DFT results

elementary step CCO* + * → CO* + C* on Co(0001)
functional: RPBE//rev-vdW-DF2
remark: not checked against measurements
reaction energy (each species adsorbed separately): 0.20 eV

Al3Nb in I4/mmm, Al-Nb divacancy, D022 structure
functional: RPBE
remark: not checked against measurements
binding energy (positive if they attract) (Al vacancy and Nb vacancy): 0.23 eV

antipolar Pbca phase of ZrO2 with Sc and Ta substituted on 12.5% and 12.5% of the cation sites, respectively, σ = 0, single SQS configuration, Zr24Sc4Ta4O64
functional: LDA
remark: not checked against measurements
energy relative to the polar Pca21 phase: -14.6 meV per formula unit

amorphous phase of SiO2, reaction Si-O + H2S → Si-SH + H-O of one molecule with one Si-O bond, average of 3 typical bonds
functional: rev-vdW-DF2 on r2SCAN+rVV10 geometries
remark: barely checked against measurements; a learned potential made the glass; probably about 0.2 eV too low, to judge by coupled cluster on molecules
transition-state energy (relative to the free gas and the empty glass): 1.87 eV
activation barrier (from the molecule's lowest state beside the bond): 1.87 eV